r2SCAN+SOC predicts that a neutral In monovacancy (VIn) (site 4 of 4) in ordered InAs₀.₈₇₅Sb₀.₁₂₅ (#146) (32-atom supercell, elemental reference states) (remark: doubtful: it includes the strain energy of another functional's geometry) has a formation energy of 2.25 eV.
SevenNet-l3i5 (machine-learned potential) gives a neutral O vacancy (site 1 of 4) in K3BiO4 (P-1) (32-atom cell, from the pure elements) a formation energy of 1.32 eV.
PBEsol gives Zn₂CaSrCl₈ (#82) a shear modulus (Hill average) of 14.83 GPa, a Young's modulus (Hill average) of 39.56 GPa, a highest zone-centre vibration of the computed cell of 289.7 cm⁻¹, an energy of mixing from SrZnCl4 and CaZnCl4 in the I41/a structure of 2.764 meV/atom, a Poisson's ratio (Hill average) of 0.334 and a longitudinal speed of sound in a polycrystal of 4.330 km/s.
PET-OMat-S (machine-learned potential) predicts that the (110) surface plane of ZnIr₄Nb₃ (#123) (thickness t = 4.0 Å) has a surface energy of 2.32 J/m2.
r2SCAN+rVV10 gives neutral Ta on the Ir site (TaIr) in Zn₂IrTa (#119) (32-atom supercell, elemental reference states) a formation energy of 3.29 eV.
r2SCAN+SOC gives a substitutional Nb impurity at the Zr site (NbZr) (site 1 of 3) in TiZr₅N₆ (#12) (substitution level 1/15) (remark: doubtful: it includes the strain energy of another functional's geometry) a substitution energy of 1.48 eV.
r²SCAN gives the (100) surface of HfFeP (Pnma) (6.2 Å film) a mean distance to the nearest neighbour of 2.300 Å, a distance between the film's outermost nuclei of 5.596 Å and a shortest distance between two atoms of 2.117 Å.
PBEsol gives a neutral Se interstitial in Hf4ZrSe6Te4 (P3m1) (45-atom cell, from the pure elements) (remark: doubtful: it includes the strain energy of another functional's geometry) a formation energy of 1.17 eV.
PBE0-1/3 gives w-BN (P63mc) a theoretical widest gap near the Fermi level of 7.994 eV and a theoretical gap between filled and empty levels of 7.994 eV. In experiments on BN (phase not stated), the band gap is 6.4 eV (300 K, indirect).
PBEsol gives a substitutional Ag impurity at the Cu site (AgCu) in GaCu₂La₂ (#12) (substitution level 1/14) a density of states within about 0.4 eV of the Fermi level of 0.886 states/eV per atom.
rSCAN gives Pb₂Pt₅Hf (#139) a theoretical band gap of 0.00 eV.
PBEsol gives Ga₂Co₄Mn₂C (#139) a bulk modulus of 212 GPa.
PBEsol gives the (100) surface of Ga5N2P3 (Imm2) (7.1 Å film) an ionization energy of 5.48 eV.
PBEsol predicts that the (100) surface of CaPtCuGa2 (P4/nmm) (6.4 Å film) has a work function of 3.97 eV.
r²SCAN gives neutral Ga on the Pd site (GaPd) in GaPdRuHf (#119) (32-atom supercell, elemental reference states) a formation energy of 1.83 eV.
PBEsol gives the (11-20) surface plane of Al₂Cr₃WC₂ (#156) (thickness t = 5.7 Å) a density of states within about 0.2 eV of the Fermi level of 0.805 states/eV per atom, a spin polarisation near the Fermi level of 22.28 % and a largest spin moment on one atom of 1.839 μB.